{"compound": "CdSe (cadmium selenide)", "space_group": "F4̄3m", "system": "under [111] uniaxial tensile stress", "method": "DFT (r2SCAN)", "minimum Cd–Se distance at maximum stress among atoms that are neighbors in the unstrained crystal [Å]": 2.68, "maximum Cd–Se bond length at peak stress (bonds as defined in the unstrained crystal) [Å]": 2.98}